First-principles data

DFT-HSE06 predicts that a complex of Al-site Mg and La-site Ca (MgAl–CaLa) in rhombohedral perovskite lanthanum aluminate (remark: a level of Ca_La–Mg_Al may be missing) has a binding energy (positive if they attract) (Fermi level at mid-gap) of -0.15 eV and a binding energy (positive if they attract) (Fermi level at the conduction band's bottom) of -0.15 eV.